Computed values

Co3RhSi2 [R-3m, no. 166] by DFT-r2SCAN -> formation energy per atom -0.43 eV/atom
AgAuSe [Cmme] by DFT-r2SCAN -> formation energy per atom -0.07 eV/atom
O5Sc3 [C2/c, no. 15] by DFT-r2SCAN -> theoretical density 3.76 g cm⁻³, ΔE vs. competing phases 129 meV atom⁻¹, crystal binding energy relative to isolated atoms 6.78 eV/atom
C69N4 [R3, no. 146] by HSE06+D3 -> HSE06 bulk modulus 166 GPa, shear modulus (HSE06) 116 GPa, E (HSE06) 283 GPa
FePd6Tm [P4/mmm, no. 123], double counting: fixed, bands: pbesol, kelvin: 600 by PBEsol+DMFT at 600 K with a fixed double counting (remark: 4f levels left out) -> relative DMFT spectral weight of the magnetic ions at the poorer gap edge (taken as 0 for no gap or a gap set by a wide band) 0.00 %
(10-12) GaLi5S4 surface [P3121, no. 152] by DFT-r2SCAN -> surface energy σ 0.38 J/m^2
CoSiZr [P4/nmm, no. 129] by DFT-r2SCAN (remark: the magnetic order is undecided) -> net spin moment 0.00 Bohr magnetons per atom
Ca3Co2O5 [Pmn21] by r2SCAN+U -> mean atomic volume 13.0 Å3/atom